Pt2SSe2Te (space group P21), sheet, 4 layers by r2SCAN+rVV10 => average nearest-neighbor distance ⟨dNN⟩ 2.381 angstrom, thickness excluding van der Waals radii 14.90 angstrom, average layer-to-layer distance 4.347 angstrom
(1 0 0) tetragonal Sr2Ca2SbBiO surface (space group I4mm), film thickness 4.8 Å by r2SCAN => average nearest-neighbor distance ⟨dNN⟩ 2.704 angstrom, extent of the slab's atomic coordinates along the surface normal 2.946 angstrom, separation of the closest pair of atoms 2.345 angstrom
(11-20) trigonal FeCo4Ni surface (space group P3m1), film thickness 7.4 Å by r2SCAN (remark: doubtful: the cells may differ in a second way, such as a distortion that only some of them made, so their differences needn't come from the stated change) => average nearest-neighbor distance ⟨dNN⟩ 2.378 angstrom, extent of the slab's atomic coordinates along the surface normal 6.584 angstrom
(1 0 0) orthorhombic LaIrAuAl5 surface (space group Imm2), film thickness 10.3 Å by r2SCAN => average nearest-neighbor distance ⟨dNN⟩ 2.560 angstrom, extent of the slab's atomic coordinates along the surface normal 8.425 angstrom, separation of the closest pair of atoms 2.374 angstrom
(10-10) hexagonal MgS surface (space group P63mc), film thickness 3.5 Å by r2SCAN => average nearest-neighbor distance ⟨dNN⟩ 2.273 angstrom, extent of the slab's atomic coordinates along the surface normal 5.531 angstrom, separation of the closest pair of atoms 2.201 angstrom
(0 1 0) orthorhombic In3GaP3Sb surface (space group Amm2), film thickness 12.5 Å by HSE06 => average nearest-neighbor distance ⟨dNN⟩ 2.504 angstrom, extent of the slab's atomic coordinates along the surface normal 12.63 angstrom, separation of the closest pair of atoms 2.367 angstrom
TiNi2Al (space group Fm-3m), (110) surface, 4.1 Å film by r2SCAN => average nearest-neighbor distance ⟨dNN⟩ 2.393 angstrom, extent of the slab's atomic coordinates along the surface normal 2.131 angstrom, separation of the closest pair of atoms 2.375 angstrom
(1 1 0) tetragonal RuCuAl3 surface (space group I4mm), film thickness 4.4 Å by r2SCAN => average nearest-neighbor distance ⟨dNN⟩ 2.555 angstrom, extent of the slab's atomic coordinates along the surface normal 2.403 angstrom, separation of the closest pair of atoms 2.511 angstrom
(1 0 0) orthorhombic NiBi surface (space group Cmcm), film thickness 9.2 Å by r2SCAN => average nearest-neighbor distance ⟨dNN⟩ 2.594 angstrom, extent of the slab's atomic coordinates along the surface normal 7.562 angstrom, separation of the closest pair of atoms 2.452 angstrom
(0 1 0) monoclinic Ba2Zn2Al surface (space group C2/m), film thickness 7.4 Å by r2SCAN => average nearest-neighbor distance ⟨dNN⟩ 2.824 angstrom, extent of the slab's atomic coordinates along the surface normal 8.145 angstrom, separation of the closest pair of atoms 2.413 angstrom
LaAg3In2 (space group P63/mmc), (10-10) surface, 4.1 Å film by r2SCAN => average nearest-neighbor distance ⟨dNN⟩ 2.883 angstrom, extent of the slab's atomic coordinates along the surface normal 2.593 angstrom, separation of the closest pair of atoms 2.764 angstrom
(0 1 0) monoclinic GaAlNSb surface (space group Cc), film thickness 7.5 Å by HSE06 => average nearest-neighbor distance ⟨dNN⟩ 2.062 angstrom, extent of the slab's atomic coordinates along the surface normal 6.488 angstrom, separation of the closest pair of atoms 1.824 angstrom
(1 1 0) tetragonal Nb3Ir4Zn surface (space group P4/mmm), film thickness 8.1 Å by r2SCAN => average nearest-neighbor distance ⟨dNN⟩ 2.649 angstrom, extent of the slab's atomic coordinates along the surface normal 6.941 angstrom, separation of the closest pair of atoms 2.570 angstrom
monoclinic InGa3Se3S (space group Pm), two-dimensional structure, 1 layer thick by r2SCAN+D3(BJ) => average nearest-neighbor distance ⟨dNN⟩ 2.432 angstrom, thickness excluding van der Waals radii 5.082 angstrom, a-axis length 3.767 angstrom, b-axis lattice constant 6.535 angstrom
(1 1 0) tetragonal TiIr8 surface (space group I4/mmm), film thickness 5.7 Å by r2SCAN => average nearest-neighbor distance ⟨dNN⟩ 2.633 angstrom, extent of the slab's atomic coordinates along the surface normal 3.638 angstrom, separation of the closest pair of atoms 2.628 angstrom
MoMn2Al, (110) thin film, ca. 8 Å thick, outermost aluminum exchanged for tin by PBEsol => average nearest-neighbor distance ⟨dNN⟩ 2.478 angstrom, thickness excluding van der Waals radii 7.302 angstrom, distance from a substituted site to the nearest host atom in the film 2.648 angstrom
TaRh2 (space group Pnma), (001) surface, 4.1 Å film by r2SCAN => average nearest-neighbor distance ⟨dNN⟩ 2.425 angstrom, extent of the slab's atomic coordinates along the surface normal 2.697 angstrom, separation of the closest pair of atoms 2.304 angstrom
MgBiS2Br (space group C2/m), (100) surface, 6.3 Å film by HSE06 => average nearest-neighbor distance ⟨dNN⟩ 2.519 angstrom, extent of the slab's atomic coordinates along the surface normal 4.794 angstrom, separation of the closest pair of atoms 2.438 angstrom
(10-10) trigonal HgBi2 surface (space group P-3m1), film thickness 7.8 Å by r2SCAN => average nearest-neighbor distance ⟨dNN⟩ 2.952 angstrom, extent of the slab's atomic coordinates along the surface normal 5.924 angstrom, separation of the closest pair of atoms 2.931 angstrom
Y3PSe2, (10-10) thin film, ≈14-Å-thick layer, film plane {211} in the underlying cubic frame, outermost Y exchanged for La by PBEsol => average nearest-neighbor distance ⟨dNN⟩ 2.767 angstrom, thickness excluding van der Waals radii 12.75 angstrom, distance from a substituted site to the nearest host atom in the film 2.772 angstrom
(1 1 0) cubic HgSnBi2 surface (space group Fm-3m), film thickness 8.1 Å by r2SCAN => average nearest-neighbor distance ⟨dNN⟩ 3.173 angstrom, extent of the slab's atomic coordinates along the surface normal 6.312 angstrom, separation of the closest pair of atoms 3.076 angstrom
(1 1 0) tetragonal VNiGa surface (space group I4mm), film thickness 11.3 Å by r2SCAN => average nearest-neighbor distance ⟨dNN⟩ 2.432 angstrom, extent of the slab's atomic coordinates along the surface normal 9.917 angstrom, separation of the closest pair of atoms 2.342 angstrom
(11-20) hexagonal PdSn surface (space group P63/mmc), film thickness 4.1 Å by r2SCAN => average nearest-neighbor distance ⟨dNN⟩ 2.681 angstrom, extent of the slab's atomic coordinates along the surface normal 2.917 angstrom, separation of the closest pair of atoms 2.681 angstrom
(0 1 0) orthorhombic VPd5 surface (space group Cmmm), film thickness 17.1 Å by r2SCAN => average nearest-neighbor distance ⟨dNN⟩ 2.690 angstrom, extent of the slab's atomic coordinates along the surface normal 15.37 angstrom, separation of the closest pair of atoms 2.659 angstrom
(1 1 0) cubic La2RuPd surface (space group Fm-3m), film thickness 5.0 Å by r2SCAN => average nearest-neighbor distance ⟨dNN⟩ 2.598 angstrom, extent of the slab's atomic coordinates along the surface normal 2.866 angstrom, separation of the closest pair of atoms 2.525 angstrom
(1 0 0) orthorhombic InGaSSe surface (space group Pmn21), film thickness 3.9 Å by PBEsol => average nearest-neighbor distance ⟨dNN⟩ 2.451 angstrom, extent of the slab's atomic coordinates along the surface normal 3.139 angstrom, separation of the closest pair of atoms 2.287 angstrom
Cr4AuGeC2 (space group P-6m2), (11-20) surface, 7.2 Å film by PBEsol => average nearest-neighbor distance ⟨dNN⟩ 2.075 angstrom, extent of the slab's atomic coordinates along the surface normal 5.863 angstrom, separation of the closest pair of atoms 1.874 angstrom
Co2Si3, (0001) thin film, ca. 9 Å thick, outermost silicon exchanged for aluminum by PBEsol => average nearest-neighbor distance ⟨dNN⟩ 2.288 angstrom, thickness excluding van der Waals radii 8.085 angstrom, distance from a substituted site to the nearest host atom in the film 2.431 angstrom
(1 0 0) tetragonal IrPt8 surface (space group I4/mmm), film thickness 8.3 Å by r2SCAN => average nearest-neighbor distance ⟨dNN⟩ 2.675 angstrom, extent of the slab's atomic coordinates along the surface normal 6.775 angstrom, separation of the closest pair of atoms 2.651 angstrom
Tl2S2Te (space group Cmc21), (110) surface, 17.8 Å film by r2SCAN => average nearest-neighbor distance ⟨dNN⟩ 2.690 angstrom, extent of the slab's atomic coordinates along the surface normal 18.36 angstrom, separation of the closest pair of atoms 2.387 angstrom
Sc2NO (space group C2/c), (001) surface, 4.4 Å film by r2SCAN => average nearest-neighbor distance ⟨dNN⟩ 2.154 angstrom, extent of the slab's atomic coordinates along the surface normal 2.196 angstrom, separation of the closest pair of atoms 2.146 angstrom
(1 1 0) tetragonal Y4Au3Zn surface (space group P4/mmm), film thickness 5.0 Å by r2SCAN => average nearest-neighbor distance ⟨dNN⟩ 2.896 angstrom, extent of the slab's atomic coordinates along the surface normal 2.573 angstrom, separation of the closest pair of atoms 2.864 angstrom